Computed values

With r²SCAN+rVV10, we obtain for Bi3Ho5 (Pnma) (remark: 4f levels left out) a calculated band gap with spin-orbit coupling of 0.00 eV.

With DFT (r2SCAN), we obtain for In2AuLa8 (C2/m) a calculated band gap with spin-orbit coupling of 0.00 eV.

Calculations on Ho3Li4SbSe8 (R-3m) with hybrid DFT (HSE06) (remark: 4f levels left out) yield a calculated band gap with spin-orbit coupling of 2.12 eV.

With hybrid DFT (HSE06), we obtain for LaIrP2 (R-3m) a calculated band gap with spin-orbit coupling of 0.00 eV.

With DFT (r2SCAN), we obtain for Cu6InSn (Pmm2) a calculated band gap with spin-orbit coupling of 0.00 eV.

With DFT (r2SCAN), we obtain for PtLaGe (Imm2) a calculated band gap with spin-orbit coupling of 0.00 eV. Experiment gives PtLaGe (tI12 (LaPtSi type), I41md) a band gap of 0 eV (a metal, no gap).

Calculations on Mn8WZr3 (P1) with DFT (r2SCAN) yield a calculated band gap with spin-orbit coupling of 0.00 eV.

Calculations on Pt6ZrSc5 (Immm) with DFT (r2SCAN) yield a calculated band gap with spin-orbit coupling of 0.00 eV.

With r²SCAN+U, we obtain for Cu3TlRb4F12 (Im-3m) a calculated band gap with spin-orbit coupling of 0.20 eV.

With DFT (r2SCAN), we obtain for Au2NiMo (P4mm) a calculated band gap with spin-orbit coupling of 0.00 eV.

Calculations on Sn5In2 (R-3m) with DFT (r2SCAN) yield a calculated band gap with spin-orbit coupling of 0.00 eV.

Calculations on In5IrZr (P4/mmm) with DFT (r2SCAN) yield a calculated band gap with spin-orbit coupling of 0.00 eV.

With hybrid DFT (HSE06), we obtain for HgGeSb2 (I-42d) a calculated band gap with spin-orbit coupling of 0.00 eV.

With r²SCAN+U, we obtain for IrPtNiO6 (P-31c) a calculated band gap with spin-orbit coupling of 0.00 eV.

With DFT (r2SCAN), we obtain for Zn2CuPt2CoTi2 (P-4m2) a calculated band gap with spin-orbit coupling of 0.00 eV.

With hybrid DFT (HSE06), we obtain for La2NTe (P4/nmm) a calculated band gap with spin-orbit coupling of 0.00 eV.

With DFT (r2SCAN), we obtain for Yb2BiO2(AsO4) (Cmc21) a calculated band gap with spin-orbit coupling of 0.00 eV.

With hybrid DFT (HSE06), we obtain for InF (indium(I) fluoride) (Pnma) a calculated band gap with spin-orbit coupling of 0.00 eV.

Calculations on ThSiS (I4/mmm) with hybrid DFT (HSE06) yield a calculated band gap with spin-orbit coupling of 0.00 eV.

Calculations on Cu4Ga3AlSe8 (P1) with hybrid DFT (HSE06) yield a calculated band gap with spin-orbit coupling of 1.53 eV.

With DFT (r2SCAN), we obtain for InAuAgPd (F-43m) a calculated band gap with spin-orbit coupling of 0.00 eV.

With DFT (r2SCAN), we obtain for Ni12MoSb3 (P4/mmm) a calculated band gap with spin-orbit coupling of 0.00 eV.

With r²SCAN+rVV10, we obtain for La2In5Bi5 (C2/m) a calculated band gap with spin-orbit coupling of 0.00 eV.

With hybrid DFT (HSE06), we obtain for IrKGe (P4/nmm) a calculated band gap with spin-orbit coupling of 0.00 eV.